Calculated properties

SrZnSi (P6_3/mmc), (10-12) face; PET-MAD, on a structure that it relaxed and DFT didn't; adsorption energy of atomic nitrogen with the structure optimized and evaluated by a machine-learning potential -0.90 eV
Ho2Pt (Pnma), (001) face; learned potential, on a structure that it relaxed and DFT didn't; adsorption energy of atomic nitrogen with the structure optimized and evaluated by a machine-learning potential -2.31 eV
La2Rh2In (P4/mbm), (001) surface; learned potential, on a structure that it relaxed and DFT didn't; adsorption energy of atomic nitrogen with the structure optimized and evaluated by a machine-learning potential -1.56 eV
Ir3Si (I4/mcm), (101) face; learned potential, on a structure that it relaxed and DFT didn't; adsorption energy of atomic nitrogen with the structure optimized and evaluated by a machine-learning potential 0.12 eV; adsorption energy of atomic oxygen with the structure optimized and evaluated by a machine-learning potential 0.52 eV; ΔE_ads(N*) − ΔE_ads(O*) (MLFF energies, MLFF-optimised structures) -0.39 eV